Cu2ZnSnS4 (space group I-4), neutral Zn-on-Sn antisite, 32-atom cell, from the pure elements | DFT (PBEsol) | E_f: 0.06 eV
trigonal AlGa₃In₂N₆ (space group P3m1), neutral N vacancy (V_N) (site 3 of 6), 48-atom supercell, referenced to the pure elements | PET-OMat-S (machine-learned potential) | E_f: 2.17 eV
monoclinic Al₃In₃P₄As₂ (space group Cm), neutral P vacancy (V_P) (site 3 of 4), 36-atom supercell, referenced to the pure elements | PET-OMat-S (machine-learned potential) | E_f: 2.39 eV
hexagonal Na₆GeSe (space group P-6m2), neutral Na vacancy (V_Na) (9-fold site), 24-atom supercell, referenced to the pure elements | DFT (PBEsol) | E_f: 0.76 eV
trigonal CdMgS₂ (space group P3m1), neutral native S interstitial (Sᵢ), 36-atom supercell, referenced to the pure elements | PET-OMAD-S (machine-learned potential) | E_f: 1.26 eV
rhombohedral GaInTe₂ (space group R-3m), neutral native Ga interstitial (Gaᵢ), 28-atom supercell, referenced to the pure elements | PET-OMAD-S (machine-learned potential) | E_f: 0.95 eV
trigonal MgGeNSb (space group P3m1), neutral native Ge interstitial (Geᵢ), 36-atom supercell, referenced to the pure elements | DFT (PBE) (remark: doubtful: it includes the strain energy of another functional's geometry) | E_f: 1.70 eV
CuAu-ordered Ga2PAs (space group P-4m2), neutral P interstitial, 32-atom cell, from the pure elements | DFT-LDA (remark: doubtful: it includes the strain energy of another functional's geometry) | E_f: 2.96 eV